Simulation summary

surface-bound Rh(CH3C(O)CHC(CH2)O)(CO)2 on rhodium (100); r2SCAN+rVV10//rev-vdW-DF2 (remark: the same calculation in rev-vdW-DF2 missed its lab check); formation energy w.r.t. Rh(s) + CH4(g) + H2O(g) + H2(g): 6.48 eV
IrO(CH2CHCH2) adsorbed on the Ir(100) surface; r2SCAN+rVV10//rev-vdW-DF2 (remark: the same calculation in rev-vdW-DF2 missed its lab check); formation energy w.r.t. Ir(s) + CH4(g) + H2O(g) + H2(g): 2.65 eV